Task: estimate the LDA result for substitutional zinc on the gold site ($\mathrm{Zn_{Au}}$) in rhombohedral AuAg (R-3m) (25% Zn substitution).
Answer: N(E) within ~0.4 eV of E$_F$ 0.299 states/eV per atom

Q: What does PBEsol give for the (10-10) facet of NiAs-type SnCu (P6$_3$/mmc) (3.6 Å thick film)?
A: The average nearest-neighbor distance is 2.534 Å, the geometric slab thickness excluding atomic radii is 1.814 Å and the minimum nearest-neighbour distance is 2.496 Å.

Q: What does SevenNet-l3i5 (machine-learned potential) give for TiBiFeRuO6 (R3)?
A: The K$_0$ is 135 GPa.

Q: What does HSE06@PBE give for the (100) facet of tetragonal LaBiOSe$_2$ (P4/nmm) (8.2 Å thick film)?
A: The electron affinity (EA) is 4.0 eV.

Task: estimate the PBE result for a (110)-oriented film of RuFe (~8 Å thick, outermost Ru replaced by Rh).
Answer: magnetization M 1.8 Bohr magnetons per atom

Q: What does HSE06@PBE give for the (100) facet of α-NaN$_3$ (11.8 Å thick film)?
A: The calculated energy band gap is 5.4 eV.

Task: estimate the HSE06@PBE result for substitutional arsenic on the oxygen site ($\mathrm{As_{O}}$) (site 2 of 3) in orthorhombic tridymite (SiO$_2$) (C222$_1$) (12.5% As substitution).
Answer: calculated largest energy gap near the Fermi level 2.102 eV, calculated E$_{LUMO}$ − E$_{HOMO}$ 2.079 eV, total spin moment per cell 1 μ_B and highest spin magnetic moment among all atomic sites 0.329 μ_B
As measured, undoped SiO2 (phase not stated) has a band gap of 9.0 eV (300 K).

Task: estimate the PBE result for monoclinic TlBiSSe (C2/m).
Answer: m$_e$* 0.14 mₑ

Q: What does r2SCAN+rVV10 give for neutral palladium on the platinum site ($\mathrm{Pd_{Pt}}$) (site 2 of 2) in orthorhombic PdPt$_3$S$_4$ (Fmmm) (24-atom simulation cell)?
A: The calculated largest energy gap near the Fermi level is 0.306 eV and the calculated E$_{LUMO}$ − E$_{HOMO}$ is 0.306 eV.

Task: estimate the RPBE result for triclinic Si$_{10}$C$_8$SnGe (P1).
Answer: N(E) within ~0.4 eV of E$_F$ 0.093 states/eV per atom

Q: What does r2SCAN give for the (100) facet of orthorhombic ordered Si$_{0.5}$Sn$_{0.5}$ (Imm2) (d$_{slab}$ = 4.2 Å, hydrogen termination)?
A: The distance between the slab's top and bottom atomic planes, not counting H is 2.421 Å and the smallest separation between two non-hydrogen atoms is 2.332 Å.

Q: What does PBE give for tetragonal GaAl$_2$As$_3$ (I-4m2)?
A: The cell volume per atom is 24 Å³ per atom.

Task: estimate the PBE+D3(BJ) result for monoclinic ordered In$_{0.75}$Ga$_{0.25}$Se (Pm).
Answer: E$_f$ -0.5 eV per atom

Task: estimate the PBE result for the (11-20) facet of trigonal Al$_2$BAs$_3$ (P3m1) (3.8 Å thick film).
Answer: VBM depth below vacuum 5.5 eV

Task: estimate the PBE result for orthorhombic HfSnO$_4$ (Pmn2$_1$).
Answer: cell length a 3.230 Å, length of lattice vector b 9.696 Å and c lattice constant 4.852 Å

Q: What does HSE03 give for an atomically thin sheet of monoclinic Bi$_3$SbTe$_6$ (Cm) (1-layer)?
A: The VBM depth below vacuum is 5.5 eV.

Task: estimate the MACE-MPA-0+D3(BJ) (machine-learned potential) result for the (110) facet of vacancy-ordered double perovskite Cs$_2$PbCl$_6$ (15.3 Å thick film).
Answer: surface formation energy 0.2 J/m^2

Q: What does PBEsol give for the neutral aluminum vacancy ($\mathrm{V_{Al}}$) (site 2 of 2) in rhombohedral Y$_2$AlN$_3$ (R3) (24-atom simulation cell)?
A: The avg. 1NN radial relaxation around the defect (+ outward, − inward) is 0.485 Å and the maximum change in position of a host atom is 0.533 Å.

Q: What does MACE-MPA-0 (machine-learned potential) give for diamond (C)?
A: The K$_0$ is 359 GPa.
In the lab, it shows a bulk modulus of 442 GPa (diamond).

Task: estimate the PBE result for orthorhombic CuSn$_4$ (Ccce).
Answer: cell length a 6.461 Å, length of lattice vector b 11.93 Å, c lattice constant 6.396 Å, calculated density 7.257 g/cm³, average nearest-neighbor distance 2.797 Å and minimum nearest-neighbour distance 2.797 Å

Task: estimate the revPBE result for the (001) surface of rutile HfO2 (P42/mnm) (8.1 Å film).
Answer: electron affinity (EA) 1.7 eV
Experimentally, HfO2 (phase not stated) has an electron affinity of 2.7 eV.

Q: What does PBEsol give for substitutional iron on the gallium site ($\mathrm{Fe_{Ga}}$) in trigonal GaAlNP (P3m1) (1 in every 9 substituted)?
A: The energy of substitution is 1.5 eV.

Task: estimate the r2SCAN result for ZnCd3S3Se (Amm2).
Answer: m$_h$* (harmonic average over directions) 0.335 mₑ, shear modulus (VRH average) 19.39 GPa, Young's modulus (Voigt–Reuss–Hill average) 52.62 GPa, highest Gamma-point phonon wavenumber of the calculated cell 301.0 1/cm, Zn$_4$S$_3$Se–Cd$_4$S$_3$Se mixing energy (Amm2 endmembers as reference) 7.434 meV per atom and Poisson's ratio (Hill) 0.357

Task: estimate the LDA result for substitutional aluminum on the germanium site ($\mathrm{Al_{Ge}}$) in tetragonal GeFe$_2$O$_4$ (I4$_1$/amd) (1 in every 4 substituted).
Answer: cell length a 5.826 Å, c lattice constant 8.239 Å, average distance from the dopant site to its 4 nearest neighbors 1.770 Å and lattice volume change on a per-atom basis -0.758 %

Task: estimate the PET-OMat-S (machine-learned potential) result for the (11-20) facet of CuPt-ordered In$_{0.5}$Ga$_{0.5}$P (6.0 Å thick film).
Answer: surface formation energy 0.6 J/m^2

Task: estimate the PBE result for the (100) surface of Mn2Al5 (P4/mbm) (4.4 Å film).
Answer: N(E) within ~0.2 eV of E$_F$ 0.722 states/eV per atom, spin polarisation of the electronic states near the Fermi level -14.57 % and highest spin magnetic moment among all atomic sites 2.654 μ_B

Task: estimate the PBEsol result for the (100) facet of tetragonal Mn$_2$Sb (P4/nmm) (9.7 Å thick film) (remark: not the ground state).
Answer: magnetization M 1.6 Bohr magnetons per atom

Task: estimate the SCAN result for substitutional hafnium on the tantalum site ($\mathrm{Hf_{Ta}}$) (next to 4 Nb and 4 Ta) in tetragonal ordered Ta$_{0.5}$Nb$_{0.5}$ (P4/nmm) (25% Hf substitution).
Answer: N(E) within ~0.4 eV of E$_F$ 1.395 states/eV per atom

Task: estimate the r2SCAN+D3(BJ) result for an atomically thin sheet of monoclinic Sn$_3$SSe$_5$ (Cm) (1-layer) (remark: doubtful).
Answer: m$_e$* 0.33 mₑ

Task: estimate the PBEsol result for tetragonal ordered In$_{0.2}$Ga$_{0.8}$As (I-4).
Answer: cell length a 9.078 Å and c lattice constant 5.748 Å

Q: What does HSE06@PBE give for the (11-20) facet of rhombohedral B$_2$CS (R3m) (8.7 Å thick film)?
A: The calculated smallest direct gap is 1.928 eV.

Task: estimate the rev-vdW-DF2 result for an atomically thin sheet of rhombohedral GeSb$_2$Se$_4$ (R3m) (1-layer).
Answer: average nearest-neighbor distance 2.784 Å, vertical height h between the lowest and highest atoms 10.55 Å and cell length a 3.989 Å